compound & space group & system & functional & result & observed \\
\hline
germanium difluoride & P2$_{1}$2$_{1}$2$_{1}$ & - & DFT-r2SCAN & D$_{calc}$ 3.75 g/cm3; signed distance to the hull of all other phases (positive above) 12 meV/atom; energy of cohesion 4.05 eV atom⁻¹ & density = 3.64 g/cm³ (orthorhombic, 298 K), cohesive energy = 4.19 eV per atom (heats of formation) \\
As1 In4 P3 & I$\bar{4}$2m & - & DFT-r2SCAN & D$_{calc}$ 4.93 g/cm3; signed distance to the hull of all other phases (positive above) 3 meV/atom; energy of cohesion 3.21 eV atom⁻¹ & - \\
In1 Li1 Sr3 & Cmcm & - & r2SCAN+rVV10 & D$_{calc}$ 3.34 g/cm3; signed distance to the hull of all other phases (positive above) 21 meV/atom; energy of cohesion 2.27 eV atom⁻¹; DOS at E$_{F}$ 0.75 per eV per atom & - \\
mackinawite (ferrous sulfide) & - & NM calculation & DFT-r2SCAN & D$_{calc}$ 4.39 g/cm3; energy of cohesion 4.10 eV atom⁻¹; DOS at E$_{F}$ 0.408 per eV per atom & FeS (NiAs type, P63/mmc): cohesive energy = 4.14 eV per atom; FeS (mackinawite, P4/nmm): density = 4.3 g/cm³ (natural mineral, minor Ni, calculated from X-ray cell) \\
Hf1 O6 V2 & P4$_{2}$/mnm & - & r2SCAN+U & D$_{calc}$ 6.49 g/cm3; signed distance to the hull of all other phases (positive above) 47 meV/atom & - \\
Sc2InSn3 & I41/amd & - & DFT-r2SCAN & D$_{calc}$ 6.68 g/cm3; signed distance to the hull of all other phases (positive above) -5 meV/atom; energy of cohesion 3.86 eV atom⁻¹; DOS at E$_{F}$ 0.41 per eV per atom & - \\
Mo2 O9 Ra3 & R$\bar{3}$c & - & DFT-r2SCAN & D$_{calc}$ 7.67 g/cm3; energy of cohesion 5.68 eV atom⁻¹ & - \\
Cs2Ti4O9 & C2/m & - & DFT-r2SCAN & D$_{calc}$ 4.43 g/cm3; signed distance to the hull of all other phases (positive above) -15 meV/atom; energy of cohesion 6.14 eV atom⁻¹ & - \\
Ti4CN & Imma & - & DFT-r2SCAN & D$_{calc}$ 4.69 g/cm3; signed distance to the hull of all other phases (positive above) 37 meV/atom; energy of cohesion 6.26 eV atom⁻¹; DOS at E$_{F}$ 0.49 per eV per atom & - \\
Ag1 Al1 Hg2 S4 & I$\bar{4}$2m & - & DFT-r2SCAN & D$_{calc}$ 5.87 g/cm3; signed distance to the hull of all other phases (positive above) 23 meV/atom; energy of cohesion 2.94 eV atom⁻¹ & - \\
BaCu(PO4)F & P212121 & - & r2SCAN+U & D$_{calc}$ 5.02 g/cm3; signed distance to the hull of all other phases (positive above) -27 meV/atom & - \\
WTe3O12 & P-1 & - & r2SCAN+rVV10 & D$_{calc}$ 6.84 g/cm3; signed distance to the hull of all other phases (positive above) 9 meV/atom; energy of cohesion 4.45 eV atom⁻¹ & - \\
Bi2 La1 Mg1 & P4/nmm & - & r2SCAN+rVV10 & D$_{calc}$ 8.10 g/cm3; signed distance to the hull of all other phases (positive above) 48 meV/atom; energy of cohesion 3.53 eV atom⁻¹; DOS at E$_{F}$ 0.36 per eV per atom & - \\
Cu1 Ge1 Ho1 & P6$_{3}$mc & - & DFT-r2SCAN & D$_{calc}$ 9.05 g/cm3; signed distance to the hull of all other phases (positive above) -60 meV/atom; DOS at E$_{F}$ 0.13 per eV per atom & - \\
M-erbium tantalate & - & - & DFT-r2SCAN & D$_{calc}$ 9.54 g/cm3; signed distance to the hull of all other phases (positive above) -66 meV/atom & - \\
HfZrC2 & R-3m & - & DFT-r2SCAN & D$_{calc}$ 9.54 g/cm3; signed distance to the hull of all other phases (positive above) 2 meV/atom; energy of cohesion 7.86 eV atom⁻¹; DOS at E$_{F}$ 0.12 per eV per atom & - \\
Ga1 Si1 Te1 & R$\bar{3}$m & - & r2SCAN+rVV10 & D$_{calc}$ 4.69 g/cm3; signed distance to the hull of all other phases (positive above) 25 meV/atom; energy of cohesion 3.70 eV atom⁻¹ & - \\
Cu2 Hf1 & P6/mmm & - & DFT-r2SCAN & D$_{calc}$ 11.44 g/cm3; signed distance to the hull of all other phases (positive above) 42 meV/atom; energy of cohesion 4.86 eV atom⁻¹; DOS at E$_{F}$ 0.41 per eV per atom & - \\
Bi6 Ir1 O12 & R$\bar{3}$ & - & DFT-r2SCAN & D$_{calc}$ 9.44 g/cm3; signed distance to the hull of all other phases (positive above) 17 meV/atom; energy of cohesion 4.07 eV atom⁻¹ & - \\
Sr2Ge3 & Cmcm & - & DFT-r2SCAN & D$_{calc}$ 4.80 g/cm3; signed distance to the hull of all other phases (positive above) 58 meV/atom; energy of cohesion 3.62 eV atom⁻¹; DOS at E$_{F}$ 0.43 per eV per atom & - \\
calcium cyanate & R3c & - & r2SCAN+rVV10 & D$_{calc}$ 2.73 g/cm3; signed distance to the hull of all other phases (positive above) -5 meV/atom; energy of cohesion 6.10 eV atom⁻¹ & - \\
NbGa3 & I4/mmm & - & vdW-DF-cx & D$_{calc}$ 8.04 g/cm3; signed distance to the hull of all other phases (positive above) -24 meV/atom; DOS at E$_{F}$ 0.17 per eV per atom & - \\
Ba1 K2 Sn1 Te4 & I$\bar{4}$2m & - & DFT-r2SCAN & D$_{calc}$ 4.59 g/cm3; signed distance to the hull of all other phases (positive above) 5 meV/atom; energy of cohesion 3.17 eV atom⁻¹ & Ba1 K2 Sn1 Te4 (cubic): density = 4.745 g/cm³ (single crystal, calculated from X-ray cell) \\
P1 Pb1 S4 Tl1 & Pnma & - & r2SCAN+rVV10 & D$_{calc}$ 5.42 g/cm3; signed distance to the hull of all other phases (positive above) -24 meV/atom; energy of cohesion 3.58 eV atom⁻¹ & density = 5.405 g/cm³ (orthorhombic, X-ray density) \\